Calculated properties

Compound & Theory & Remark & Result \\
\hline
Sn-substitutional Al in freestanding ML 1T-SnSe$_{2}$ & DFT-HSE06 & a lower bound, as the guest's own compounds aren't counted; not checked against measurements & defect formation energy in the neutral charge state, Sn-rich limit, bulk fcc Al as the Al reservoir -0.12 eV; defect formation energy in the neutral charge state, Se-rich limit, bulk fcc Al as the Al reservoir -1.34 eV \\
Br_S in free-standing monolayer 2H-MoS$_{2}$ & r2SCAN+rVV10 & not checked against measurements & neutral defect formation energy (solid bromine and α-sulfur references) 1.72 eV \\
O on Se's site beside O on Se's site in the same plane in free-standing monolayer 2H-WSe2 & r2SCAN+rVV10 & a lower bound, as the guest's own compounds aren't counted; not checked against measurements & E$_{form}$ of the neutral defect, W-rich, O reference: O$_{2}$ gas -5.08 eV; E$_{form}$ of the neutral defect, Se-rich, O reference: O$_{2}$ gas -3.46 eV \\
O/2H-WS$_{2}$ (adatom on a free-standing monolayer, ε$_{xx}$ = ε$_{yy}$ = +2%) & rev-vdW-DF2 & not checked against measurements & E^f[D^0] with O$_{2}$(g) as the reservoir -0.47 eV \\
substitutional W on the N site (W_N) in freestanding monolayer h-BN & DFT-HSE06 & depends on the cell's size; a lower bound, as the guest's own compounds aren't counted; not checked against measurements & E$_{form}$ of the neutral defect, B-rich, W reference: bcc bulk 8.69 eV; E$_{form}$ of the neutral defect, N-rich, W reference: bcc bulk 11.36 eV \\
Te_Se in free-standing monolayer 2H-MoSe$_{2}$ & DFT-HSE06 & a lower bound, as the guest's own compounds aren't counted; not checked against measurements & formation energy of the neutral defect (Mo-rich, Te from solid Te) -0.44 eV; formation energy of the neutral defect (Se-rich, Te from solid Te) 0.71 eV \\
interstitial Mo inside the layer in free-standing monolayer 2H-MoTe2 & rev-vdW-DF2 & not checked against measurements & ΔH$_{f}$(q = 0) vs bcc Mo 2.18 eV; energy of formation when neutral, molybdenum-rich environment 2.18 eV; energy of formation when neutral, tellurium-rich environment 2.71 eV \\